formula  symmetry  method  result
B₂P₂O₇F₂  C2, #5  DFT (r2SCAN)  high-frequency dielectric constant ε∞ 2.31; lowest zone-center optical phonon frequency 80 cm-1; highest optical phonon frequency for q → 0 including the nonanalytic term 1322 cm-1
RuGe  Pm-3m, #221  DFT (r2SCAN)  D_calc 10.58 g/cm^3; cohesive energy Ec 5.30 eV per atom; D(EF) 0.182 per eV per atom